According to optB86b-vdW, SiC (carborundum) (R-3m, #166) has a N(E) within ~0.2 eV of E_F of 0.271 states/eV per atom.